Simulation summary

With DFT-PBEsol, we obtain for TaZrC (space group P21/m, No. 11) a cell volume per atom of 15 Å³ per atom.
Calculations on PtRuMoW (space group Pmmm, No. 47) (keeping the NbMoRuPt lattice) with HSE12s+SOC yield a D(E) averaged from about 0.2 eV below to about 0.2 eV above EF of 0.449 states/eV per atom and an avg. Fermi velocity vF of 6.806 10⁵ m/s.
With DFT-PBEsol, we obtain for MnW3Hf2 (space group R-3m, No. 166) a cell volume per atom of 17 Å³ per atom.
With hybrid DFT (HSE06), we obtain for tetragonal zircon BiVO4 (space group I41/amd) (+4.5% uniaxial strain along [001], other dimensions held) a theoretical Eg of 3.8 eV.
Calculations on V2Ta (space group I4/mmm, No. 139) with DFT (r2SCAN) yield a D(E) averaged from about 0.2 eV below to about 0.2 eV above EF of 1.414 states/eV per atom, an avg. Fermi velocity vF of 3.553 10⁵ m/s, an unscreened plasma energy averaged over polarisation directions of 6.027 eV, a ħω_p,ab of 6.582 eV, a c-axis unscreened plasma energy of 4.723 eV and a direction-averaged ρλ of 5.519 10⁻¹⁶ Ω m².
Calculations on Al4BAs3Sb2 (space group R3m, No. 160) with hybrid DFT (HSE06) (remark: doubtful: it includes the strain energy of another functional's geometry) yield a heat of formation of -0.2 eV per atom.
With DFT-PBEsol, we obtain for MoTi3 (space group Immm, No. 71) a theoretical Eg of 0.0 eV.
With PET-OMAD-S (machine-learned potential), we obtain for ordered Ta0.5Nb0.5As0.5P0.5 (space group Pmm2, No. 25) a heat of formation of -0.9 eV per atom.
Calculations on HfSnO4 (space group I-4m2) with RPA@r²SCAN yield a heat of formation of -2.8 eV per atom.
Calculations on Sc2Si4O11 (space group P-1, No. 2) with rVV10 yield a lowest zone-centre optic mode frequency (negative when imaginary) of -127.7 cm-1.
With HSE12s, we obtain for Sc3Ni (space group Immm) a theoretical Eg of 0.0 eV.
With MS1, we obtain for ordered Ga0.6Al0.4As0.2Sb0.8 (space group R3m, No. 160) (-2.4% [0001] uniaxial strain) a D(E) averaged from about 0.2 eV below to about 0.2 eV above EF of 0.038 states/eV per atom.
With PBEsol+SOC, we obtain for NbCoPd (space group Imm2) (remark: doubtful: the cell and its end members may not have kept one structure) a mixing energy relative to NbPd2 and NbCo2 in the Immm structure of 53.33 meV per atom.
With DFT-PBEsol, we obtain for V3MoSi2 (space group Fmm2) a D(E) averaged from about 0.2 eV below to about 0.2 eV above EF of 1.059 states/eV per atom, a Voigt–Reuss–Hill shear modulus of 111.4 GPa, a polycrystalline Young's modulus (Hill) of 285.1 GPa, an unscreened plasma energy averaged over polarisation directions of 3.612 eV, a direction-averaged ρλ of 9.961 10⁻¹⁶ Ω m² and a Poisson's ratio (Voigt–Reuss–Hill average) of 0.279.
With MACE-MPA-0+D3(BJ) (machine-learned potential), we obtain for FeCsF6 (space group R-3m, No. 166) (remark: doubtful: it relaxed to a cell whose proportions differ from the given one's by over 8%) a bulk modulus K of 22 GPa.
With optB86b-vdW, we obtain for ordered Zr0.5Ti0.5Se2 (space group C2/m, No. 12) (remark: doubtful: it includes the strain energy of another functional's geometry) a heat of formation of -1.2 eV per atom.
With HSE06+D3(BJ), we obtain for hexagonal Sb2Te (+1.6% [1-100] uniaxial strain) a cell volume per atom of 30 Å³ per atom.
With DFT (r2SCAN), we obtain for ferroelectric LiNbO3 (space group R3c) (at 3 GPa) a lattice thermal conductivity (κxx + κyy + κzz)/3 at 300 K of 5.911 W m⁻¹ K⁻¹, a κ_lat ⊥ c at 300 K of 5.374 W m⁻¹ K⁻¹, a lattice contribution to the c-axis thermal conductivity at 300 K of 6.985 W m⁻¹ K⁻¹ and an average lattice thermal conductivity of the isotopically pure crystal at 300 K of 5.927 W m⁻¹ K⁻¹. In experiments on LiNbO3 (R3c) at ambient pressure, the thermal conductivity is 4.6 W/(m K), the thermal conductivity is 4.5 W/(m K) (single crystal, in the basal plane, 300 K) and the thermal conductivity is 4.4 W/(m K) (single crystal, along c, 300 K).
With DFT-PBEsol, we obtain for Ir3CoSb4Te4 (space group R3, No. 146) a hole effective mass mh* harmonically averaged over directions of 0.277 mₑ, a Voigt–Reuss–Hill shear modulus of 82.34 GPa, a polycrystalline Young's modulus (Hill) of 204.1 GPa, a frequency of the highest optical mode at Γ in the computed cell of 237.9 cm-1, a mixing energy relative to IrSbTe and CoSbTe in the P213 structure of 7.648 meV per atom and a Poisson's ratio (Voigt–Reuss–Hill average) of 0.239.
With hybrid DFT (HSE06), we obtain for CuPdSr2 (space group R3m, No. 160) a lowest zone-centre optic mode frequency (negative when imaginary) of 70.96 cm-1.
With SCAN, we obtain for InCuAgY (space group F-43m, No. 216) a D(E) averaged from about 0.2 eV below to about 0.2 eV above EF of 0.319 states/eV per atom and an avg. Fermi velocity vF of 7.655 10⁵ m/s.
Calculations on Mg2RuGa3 (space group R-3m) with SevenNet-0 (machine-learned potential) yield a cell volume per atom of 17 Å³ per atom.
Calculations on AlPdAgZr (space group I-4m2, No. 119) (keeping the ZrRhPdAl lattice) with r²SCAN+SOC yield a D(E) averaged from about 0.2 eV below to about 0.2 eV above EF of 0.411 states/eV per atom and an avg. Fermi velocity vF of 3.672 10⁵ m/s.
With DFT (r2SCAN), we obtain for TaNb2 (space group C2/m, No. 12) (+0.5% [100] uniaxial strain) a unit-cell parameter a of 4.688 Å, a b-axis lattice constant of 4.654 Å, a lattice parameter c of 5.481 Å, a D_calc of 11.26 g/cm^3, a mean nearest-neighbour (NN) spacing of 2.846 Å and a shortest Ta–neighbor distance in the first coordination shell of 2.863 Å.
Calculations on YScN2 (space group Pmmn, No. 59) with TASK yield a hole effective mass mh* harmonically averaged over directions of 0.374 mₑ.
With hybrid DFT (HSE06), we obtain for MnCaF6 (space group R-3, No. 148) ((0001)-plane biaxial strain: +1%) a cell volume per atom of 16 Å³ per atom.
Calculations on Sc2As (space group P4/nmm, No. 129) with DFT (r2SCAN) yield a product of resistivity and electron mean free path along the c direction of 90.73 10⁻¹⁶ Ω m².
With optB88-vdW, we obtain for FeB (space group P-6m2) a D(E) averaged from about 0.2 eV below to about 0.2 eV above EF of 0.464 states/eV per atom and an avg. Fermi velocity vF of 3.488 10⁵ m/s.
With SevenNet-0 (machine-learned potential), we obtain for NbAsP (space group C2/m) a cell volume per atom of 17 Å³ per atom.
Calculations on NbHf3C4 (space group Pm-3m, No. 221) with DFT-PBEsol yield a lowest zone-centre optic mode frequency (negative when imaginary) of 159.7 cm-1, a λ of 0.419 and an electronic MFP λe (T = 300 K) of 9.108 nm.
With DFT (r2SCAN), we obtain for Mg2Zr2Cd (space group I4/mmm) a D(E) averaged from about 0.2 eV below to about 0.2 eV above EF of 0.842 states/eV per atom.
With SCAN, we obtain for SnPdNi2 (space group P4/mmm, No. 123) (remark: doubtful: the average over energy may be far from the value at the Fermi level itself, and can even change the other way) a D(E) averaged from about 0.4 eV below to about 0.4 eV above EF of 0.709 states/eV per atom.